PBEsol+U gives trigonal Cd3 S2 Se2 Sn1 (space group #156) (remark: doubtful) a m_h* (harmonic average over directions) of 1.227 m_e.
DFT-PBE gives GaAlAs2 (space group P3m1) (+0.75% biaxial strain in the (0001) plane) a m_h* (harmonic average over directions) of 0.165 m_e.